DFT results

Compound  Symmetry  Case  Functional  Remark  Result
the reaction WO2Cl2* → WOCl2* + O* on W(110)  -  -  harmonic transition-state theory on optB88-vdW//rev-vdW-DF2  the same calculation in rev-vdW-DF2 missed its lab check on barriers; the saddle has no imaginary mode on a rigid slab; it probably has a faster way to split; further bonds break past the saddle  common logarithm of the rate constant of the back reaction in s⁻¹ per site, at 300 °C and unit coverages 5.0; log10 of the reactive sticking coefficient at 300 °C 0.0
amorphous HfO2 surface bearing 6.7 OH groups per nm²  -  reaction O-H* + HfCl4 → O-HfCl3* + HCl at a full inhibitor layer of pyrrole (bound by pyrrole + OH* → C4H4N* + H2O; 3.3 per nm²), 1.19 nm² supercell  HSE06-D3(BJ)//r²SCAN+rVV10  not checked against measurements; one patch of a glass that a learned potential made  reaction energy to the fully separated products, referenced to the separated reactants -0.46 eV
w-Al0.83Sc0.17N:Ga with Ga at 8.33% of cation sites  -  stress-free, Al36Sc8Ga4N48 SQS supercell, one configuration  DFT (LDA)  -  static dielectric constant in the c-plane, strain-clamped 9.10; static dielectric tensor component ε_33 at fixed strain 11.41
[MoF2(OH)(H2O)3](aq)  -  octahedral coordination, spin quartet  B3LYP-D4/C-PCM with 12 explicit outer waters  -  mean length of the Mo–F bonds 2.040 Å; mean Mo–O(hydroxo) distance 2.067 Å; mean molybdenum–oxygen distance for inner-sphere water ligands 2.197 Å; no. of H-bonds donated to outer H₂O 7; n_HB accepted from outer-shell waters 5
formation of [WO4]²⁻(aq) and H⁺(aq) from [WO3(OH)]⁻(aq)  -  -  DLPNO-CCSD(T)/CBS//B3LYP-D4 plus ωB97M-V/SMD solvation with no outer waters and a literature proton hydration energy  the same calculation in ωB97M-V/SMD missed its lab check; the method's mean absolute error on like measurements is 4.4 log units  −log₁₀ K_a (T = 25 °C) 11.0
6-atom In cluster on a free-standing MoS2 monolayer with 1/16 of the top-layer S atoms removed  -  most stable flat-lying geometry  r²SCAN+rVV10  the flat form isn't level  closest In···In contact within the cluster 2.93 Å; nearest-neighbor distance to a surface S atom 2.73 Å; net Bader charge of the cluster 1.54 e; net spin magnetization of the cluster by Hirshfeld partitioning 0.0 μB; metal–support adhesion energy of the whole cluster, with the free cluster held in its adsorbed shape (positive if bound) 5.01 eV
amorphous SiO2 bearing 4.1 OH groups per square nanometer  -  intact adsorbed butanal, coverage 0.69 × 10¹⁴ cm⁻²  r²SCAN on r²SCAN+rVV10 geometries  one small patch, and a learned potential made the glass; the surface is metastable, as it has a lower form; at best metastable, as a reacted form is lower  adsorbate-induced vacuum level shift relative to the adsorbate-free surface 0.21 eV
reactant complex of the gas-phase reaction Ru(C2H5)Cp(CO)2 + Si(OH)(OSiH3)3 → RuCp(OH)(CO)2 + Si(OSiH3)3(CH2CH3)  -  singlet; second reactant: a molecular model of a lone silanol; surface modeled: silica  ωB97X-D3(BJ)  -  Si–C separation for the bond created by the reaction 4.09 Å; MBO of the Si–C bond that forms in the reaction 0.00
N_P in free-standing monolayer phosphorene  -  -  hybrid DFT (HSE06)  not checked against measurements  formation energy when neutral (from N2 gas and black P) 0.85 eV; formation energy when neutral (with P from the monolayer itself and the rest from the elements) 0.86 eV
gas-phase dissociation Ti(NMe2)4⁻ → Ti(NMe2)3 + NMe2⁻  -  -  ωB97M-V//ωB97X-D3(BJ)  not checked against measurements  dissociation energy (T = 0 K) 3.33 eV
Be-Si co-doped wurtzite AlN with 4.17% Be and 4.17% Si on the cation sites  -  stress-free, Al44Be2Si2N48 SQS supercell, one configuration  r²SCAN+rVV10  not checked against measurements  a-axis length 3.087 Å; lattice parameter c 4.948 Å
amorphous In-Ga-Zn-O (In:Ga:Zn = 1:2:1)  -  In atom (neighbours O at 2.09, 2.12, 2.16, 2.18, 2.19 and 2.21 Å; nearest metal Ga at 2.92 Å; 3.28 Å from the defect) at interstitial H (charge 0; as H on metal; nearest metals Zn at 1.8 Å, Ga at 2.2 Å, In at 3.2 Å, In at 3.3 Å and Ga at 3.3 Å)  DFT (r2SCAN)  a learned potential made the glass; the structure isn't a minimum in HSE06; this method's Ga and In couplings were 30 to 70% too small in two measured radicals; the isotropic part lacks core polarization; this form is never the stable one in HSE06  isotropic part of the ¹¹⁵In hyperfine tensor -33.9 MHz; principal value of A(¹¹⁵In) with the smallest magnitude -32.7 MHz; principal value of A(¹¹⁵In) with the second-largest magnitude -34.0 MHz; principal hyperfine parameter A_ii of ¹¹⁵In (largest in magnitude) -35.0 MHz
the reaction 1/2 [RhCl(CO)2]2(g) + 1/4 N2H4(g) → Rh(s) + 2 CO(g) + 1/4 N2(g) + HCl(g)  -  -  ωB97M-V with measured sublimation enthalpies  this method missed its lab check  enthalpy of reaction at 298 K 0.33 eV
TaP  I4_1md, tetragonal  slip on (001) with slip vector [010], slip between atomic layers separated by 1.90 Å  PBEsol on r²SCAN geometries  not checked against measurements  unstable stacking fault energy γ_usf with relaxation only normal to the slip plane 2480 mJ/m²
ZB Ga0.75Sc0.25N containing 8.33% boron (cation basis)  -  stress-free, Ga32Sc12B4N48 SQS supercell, one configuration  r²SCAN+rVV10  not checked against measurements  a-axis length 4.530 Å
4H-SiC  -  (B_{C} + F_{i}) complex, 4H polytype, charge +1, spin 1/2, on the quasi-cubic site of C, about Cs symmetry, nucleus: Si with 3 C at 1.87 to 1.90 Å and 1 B at 1.92 Å, 1.92 Å from the atom with the most spin, mean of 2 alike  hybrid DFT (HSE06)  the isotropic part lacks core polarization  isotropic part of the ²⁹Si hyperfine tensor 12.4 MHz; ²⁹Si dipolar hyperfine coupling T (A∥ = a_iso + 2T) -3.12 MHz